Calculated properties

Task: estimate the r²SCAN result for the (100) surface of Mg<sub>2</sub>LaPt<sub>2</sub> (I4/mmm) (film thickness 8.1 Å) (remark: doubtful).
Answer: DOS within ~0.2 eV of E<sub>F</sub> 0.443 states/eV per atom

Q: What does r2SCAN+rVV10 give for NiCu4Al5 (P4/mmm)?
A: The DOS within ~0.2 eV of E<sub>F</sub> is 0.209 states/eV per atom.

Q: What does r²SCAN give for the (110) surface of Cr<sub>3</sub>C<sub>2</sub> (Cmcm) (film thickness 10.7 Å)?
A: The DOS within ~0.2 eV of E<sub>F</sub> is 0.783 states/eV per atom.

Task: estimate the PBEsol result for a (11-20) surface slab of PdNi (slab thickness of about 8 Å).
Answer: DOS within ~0.2 eV of E<sub>F</sub> 1.663 states/eV per atom, spin polarization around the Fermi energy -67.73 % and maximum local spin moment 0.889 μ_B